Calculated properties

| crystal | symmetry | system | functional | result |
|---|---|---|---|---|
| Mg2Cd3ZnS6 | P2/m | -1% uniaxial strain along [001] | DFT (r2SCAN) | calculated smallest direct gap 1.446 eV |
| strontium aluminum niobate | #12 | in the unit cell of Sr₂TiNbO₆ | HSE06+BSE | binding energy of the lowest direct exciton 0.800 eV; refractive index at 589 nm with excitons 2.204 |
| GaInPAs | #25 | - | M06-HF | calculated band gap 5.67 eV |
| Y2Pt2In | P4/mbm | - | HSE12s+SOC | calculated band gap 0.00 eV |